First-principles data

AuAgSn in P4/nmm; PET-OMAD-S (machine-learned potential); volume per atom: 19.8 Å³ per atom
Ba2AlTaO6 in Fm-3m, at 8 GPa; mTASK; calculated E_gap: 4.91 eV
Ba2PCl in R-3m; PET-OMat-S (machine-learned potential); ΔH_f: -1.74 eV/atom
YIr3B2 in P6/mmm; AM05+U; electronic DOS in a window of about ±0.2 eV centered on the Fermi energy: 0.331 states/eV per atom